Calculated properties

According to revPBE, SiGe5C6 (P31m) (remark: doubtful: it includes the strain energy of another functional's geometry) has an excess enthalpy over a mechanical mixture of P6̄m2 GeC and P6̄m2 SiC of 2.047 meV/atom.
At the GFN1-xTB (tight binding) level, C₆GeSi₅ (P31m) shows an excess enthalpy over a mechanical mixture of P6̄m2 GeC and P6̄m2 SiC of -33.20 meV/atom.